{"compound": "LaOAt", "system": "sheet", "method": "r2SCAN", "electron affinity χ [eV]": 2.71}
{"compound": "Zn2NbHf", "space_group": "P4/mmm", "system": "Sc-on-Hf substitution, 1 out of 8", "method": "PBEsol", "density of states within about 0.4 eV of the Fermi energy [states/eV per atom]": 0.661}
{"compound": "Pt2RuO6", "space_group": "P-31m", "method": "PBEsol+DMFT", "largest long-lived d-shell local moment in the paramagnetic state [Bohr magnetons]": 1.731, "maximum equal-time d-shell moment [Bohr magnetons]": 2.075}
{"compound": "NaGeP", "space_group": "P3m1", "system": "neutral Ge-on-P antisite, calculated in a cell of 72 atoms", "method": "r2SCAN", "total magnetization of the cell [Bohr magnetons]": 1, "maximum site-projected spin moment [Bohr magnetons]": 0.130}
{"compound": "GaRhVTi", "space_group": "F-43m", "system": "(110) surface, film thickness 10.8 Å", "method": "r2SCAN", "work function Φ [eV]": 4.43}
{"compound": "Al4CuCo3", "space_group": "P4/mmm", "system": "neutral Co vacancy defect (site 2 of 2), 32-atom cell, chemical potentials of the pure elements", "method": "PET-OMat-S (machine-learned potential)", "E_form [eV]": 1.27}
{"compound": "Sn3S4Se2", "space_group": "C2/m", "method": "rev-vdW-DF2", "calculated bandgap energy [eV]": 0.71}
{"compound": "CoFeMn2", "space_group": "Pmm2", "system": "Cu-on-Mn substitution (next to 2 Co, 4 Fe and 6 Mn), 1 out of 16", "method": "PBEsol", "remark": "doubtful", "energy of substitution [eV]": 1.04}
{"compound": "Y2Zn2Al", "system": "(100) film, about 10 Å thick (on the ordered crystal's own axes), with La for the outermost Y", "method": "HSE06", "work function Φ [eV]": 2.59}
{"compound": "Fe2Pt3Ni", "space_group": "P4/mmm", "method": "r2SCAN", "formation energy from the elements [eV per atom]": -0.26}
{"compound": "In2Ag", "space_group": "Fm-3m", "system": "neutral In-on-Ag antisite, 24-atom cell, In-rich growth conditions", "method": "r²SCAN+SOC", "remark": "doubtful", "E_form [eV]": 0.11}
{"compound": "Zn5PdSc2", "space_group": "P2_1/m", "system": "neutral Zn vacancy defect (10-fold site), 32-atom cell, chemical potentials of the pure elements", "method": "PBEsol", "E_form [eV]": 0.77}